ordered Si0.125Ge0.875 [P-4m2, tetragonal], -1.5% strain applied along the [001] axis; GFN1-xTB (tight binding); V/N 23.9 Å³/atom
AlBPSb [P-4m2, tetragonal]; DFT-HSE06 (remark: doubtful); theoretical band gap 0.24 eV
Pd3PtTi4 [Fmm2, orthorhombic]; DFT-r2SCAN; E_form -0.68 eV/atom
GePbSi [P-3m1, trigonal]; HSEsol+SOC (remark: doubtful); electronic DOS in a window of about ±0.2 eV centered on the Fermi energy 0.407 states/eV per atom